First-principles data

Calculations on the reaction TiCpCl2* → TiCl2* + (Cp)* on N/Ti-terminated TiN(100) with rev-vdW-DF2 (remark: this method puts whole depositions too far uphill) yield a ΔE_rxn (species adsorbed separately) of 1.06 eV.
With RPBE//rev-vdW-DF2, we obtain for the reaction AlH2(N(CH3)2)* → AlH(N(CH3)2)* + H* on Al-terminated γ-TiAl(110) (remark: this method puts whole depositions too far uphill) a ΔE_rxn (species adsorbed separately) of -0.36 eV.
Calculations on CH3CH2CH3(ads) → CH3CH2CH2(ads) + H(ads) on Al-terminated Al3Ta(110) with r²SCAN+rVV10//rev-vdW-DF2 (remark: not checked against measurements) yield a ΔE_rxn (species adsorbed separately) of 0.64 eV.
Calculations on CH3CCH(ads) → CH3CC(ads) + H(ads) on Si-terminated NiSi2(111) with r²SCAN+rVV10//rev-vdW-DF2 (remark: not checked against measurements) yield a ΔE_rxn (species adsorbed separately) of 0.77 eV.
Calculations on PtF3(ads) → PtF2(ads) + F(ads) on Si-terminated PtSi(011) (axes b < a < c) with RPBE//rev-vdW-DF2 (remark: this method puts whole depositions too far uphill) yield a ΔE_rxn (species adsorbed separately) of -1.26 eV.
With r²SCAN+rVV10//rev-vdW-DF2, we obtain for the SiH* ⟶ H* + Si* dissociation on the Si-terminated (110) facet of Mo5Si3 (remark: not checked against measurements) a ΔE_rxn (species adsorbed separately) of 0.00 eV.
With RPBE//rev-vdW-DF2, we obtain for the elementary step CHCCHCCH* + * → CHCCHCC* + H* on Ru(0001) (remark: not checked against measurements) a ΔE_rxn (species adsorbed separately) of 0.11 eV.
Calculations on the reaction SiH2Cl* → SiH2* + Cl* on Mo(110) with optB88-vdW//rev-vdW-DF2 (remark: not checked against measurements) yield a ΔE_rxn (species adsorbed separately) of -1.00 eV.
Calculations on the elementary step acacH* → acac* + H* on the (211) surface of rhodium (Hacac: acetylacetone (enol), acac: acetylacetonate) with optB88-vdW//rev-vdW-DF2 (remark: not checked against measurements) yield a ΔE_rxn (species adsorbed separately) of -0.28 eV.
With optB88-vdW//r²SCAN+rVV10, we obtain for the reaction HfCl4 → HfCl3* + Cl* at a full inhibitor layer of acetylacetone (enol) (bound by Hacac + OH* → C5H7O2* + H2O; 2.8 per nm²) on Cu2O(100) surface bearing 5.6 bridging OH groups per nm², representing the native oxide of copper (1.43 nm² supercell) (remark: not checked against measurements; in the adsorbed product the ligand only bridges to the surface) a ΔE, separated reactants → adsorbed products of -0.70 eV.
Calculations on the reaction HfCp2Me2 → Hf(C5H5)2Me* + Me* (HfCp2Me2 = bis(cyclopentadienyl)dimethylhafnium) at a full inhibitor layer of ethanol (bound by EtOH → C2H5O* + ½ H2; 6.7 per nm²) on bare W(110) (1.48 nm² cell) with rev-vdW-DF2//r²SCAN+rVV10 (remark: not checked against measurements; a product has no bond to the surface, and might desorb; the inhibitors move aside, over an unknown barrier) yield a ΔE, separated reactants → adsorbed products of 1.13 eV.
With HSE06-D3(BJ)//r²SCAN+rVV10, we obtain for the reaction [C2H5O]* + Mo(NtBu)2(NMe2)2 → NMe2* + [C2H5O]Mo(NtBu)2(NMe2) (Mo(NtBu)2(NMe2)2 = bis(tert-butylimido)bis(dimethylamido)molybdenum) at a full inhibitor layer of ethanol (bound by EtOH + OH* → C2H5O* + H2O; 5.4 per nm²), less one molecule per cell, on OH-terminated amorphous Al2O3 (7.2 OH nm⁻²) (1.11 nm² supercell) (remark: not checked against measurements; in the adsorbed product the ligand only bridges to the surface; one patch of a glass that a learned potential made; the slab has a lower form) a ΔE, separated reactants → adsorbed products of 0.34 eV.
Calculations on the reaction OctSH → C8H17S* + H* (by S-H scission, opening one of the surface's Si-N bonds; OctSH = 1-octanethiol) on a-Si3N4 slab terminated by NH2 (4.3 nm⁻²) and NH (4.3 nm⁻²) (2.33 nm² supercell) with HSE06-D3(BJ)//r²SCAN+rVV10 (remark: not checked against measurements; its edge-sharing tetrahedra may be unusually reactive; one patch of a glass that a learned potential made; the slab has a lower form) yield a ΔE, separated reactants → adsorbed products of -0.81 eV.
With RPBE//r²SCAN+rVV10, we obtain for the reaction GeH3* → GeH2* + H* (decomposition of an adsorbed fragment; the group's H moves to a surface Ge atom that is bonded to its site, and its Ge atom bonds to a surface Ge atom that is bonded to its site) at neighbouring atoms of two dimers in one row (Ge-GeH3 and Ge-H) on Ge(001)-(2×1), bare except at the reaction site (2.56 nm² surface cell) (remark: not checked against measurements) a reaction energy into the product at the optimal site identified of -0.12 eV.
With rev-vdW-DF2, we obtain for SiH3CH2CHCH2(ads) → SiH2CH2CHCH2(ads) + H(ads) on Si-terminated IrSi(011) (axes b < a < c) (remark: not checked against measurements; a pose with a barely broken bond is lower) a ΔE_rxn (species adsorbed separately) of -1.59 eV.
With optB88-vdW//rev-vdW-DF2, we obtain for cleavage of fluorine from surface-bound CCCHCCF2, with CCCHCCF and F both staying adsorbed, on θ-CuAl2(001) terminated by aluminum (remark: not checked against measurements) a ΔE_rxn (species adsorbed separately) of -2.08 eV.
With RPBE//r²SCAN+rVV10, we obtain for the reaction Br* + H* → HBr(g) (recombinative desorption) at two neighbouring rebonded atoms at a step's foot (Ge-Br and Ge-H) on otherwise clean Si(001)-2×1 with rebonded SB steps (4.73 nm² cell) (remark: not checked against measurements; a structure isn't fully relaxed; the steps were kept buckled, though a level form with spins is lower in some methods) a reaction energy with products at infinite separation of 1.63 eV.
Calculations on the reaction O-H* + ZrCp(NMe2)3 → O-Zr(C5H5)(NMe2)2* + HNMe2 (first ligand exchange) on amorphous HfO2 with a surface OH concentration of 6.7 per nm² (1.19 nm² surface cell) with rev-vdW-DF2//r²SCAN+rVV10 (remark: not checked against measurements; one patch of a glass that a learned potential made; other bonds change too) yield a net reaction energy including product desorption, from separated reactants to separated products of -1.32 eV, a reaction energy from separated reactants to adsorbed products, before desorption of -1.79 eV and a product desorption energy of 0.48 eV.
Calculations on the reaction O-H* + HfCp2Cl2 → O-Hf(C5H5)2Cl* + HCl (HfCp2Cl2 = dichlorobis(cyclopentadienyl)hafnium) at a full inhibitor layer of bis(dimethylamino)dimethylsilane (bound by SiMe2(NMe2)2 + H* → SiC4H12N* + C2H7N; 2.1 per nm²) on amorphous SiO2 with 4.1 OH per nm² (1.45 nm² cell) with r²SCAN+rVV10 (remark: not checked against measurements; one patch of a glass that a learned potential made; the slab has a lower form) yield a ΔE, separated reactants → adsorbed products of 0.83 eV and a net reaction energy with reactants and products at infinite separation of 1.08 eV.
With optB88-vdW//r²SCAN+rVV10, we obtain for the reaction MoO2Cl2 → MoO2Cl* + Cl* at a full inhibitor layer of (dimethylamino)trimethylsilane (bound by SiMe3(NMe2) → SiC5H14N* + ½ H2; 2.0 per nm²) on bare Co(0001) slab (1.47 nm² supercell) (remark: not checked against measurements) a ΔE, separated reactants → adsorbed products of -2.80 eV.
With rev-vdW-DF2 on r²SCAN+rVV10 geometries, we obtain for the reaction Si-F + HF → Si-F + HF of one molecule with one Si-F bond in fluorosilicate glass (SiOF) with 7% F (modelled as Si36F8O68) (at one 1.58 Å bond picked for a low transition state, with the attacked Si bonded to F at 1.58, O at 1.60, O at 1.61 and O at 1.61 Å, and the leaving F to Si at 1.58 Å, the 1st of 2 such) (remark: the same calculation in r2SCAN+rVV10 missed its lab check on reaction energies; the glass is a bond-switching model; an exchange, so it measures only a rearrangement of the glass) an overall reaction energy from the separated molecule and glass to the reacted glass and gaseous by-product (negative if exothermic) of 0.00 eV.
With r²SCAN+rVV10//rev-vdW-DF2, we obtain for the fragmentation of surface-bound SiIOCH(CH2N(CH3)2)(CH3) into SiI and 1-dimethylamino-2-propanolate (dmap) adsorbates on δ-Ni2Si(100) with nickel termination (lattice constants b < a < c) (dmap: 1-dimethylamino-2-propoxide) (remark: not checked against measurements; a bond is so stretched that an adsorbate may be little more than its pieces) a ΔE_rxn (species adsorbed separately) of 0.18 eV.
Calculations on B–N bond cleavage in adsorbed BN on Ir(211), leaving B* and N* with optB88-vdW//rev-vdW-DF2 (remark: not checked against measurements) yield a ΔE_rxn (species adsorbed separately) of 0.04 eV.
With r²SCAN+rVV10//rev-vdW-DF2, we obtain for the reaction Al(CH3)3F* → Al(CH3)3* + F* on Al-terminated RuAl(100) (remark: this method puts whole depositions too far uphill) a ΔE_rxn (species adsorbed separately) of 0.34 eV.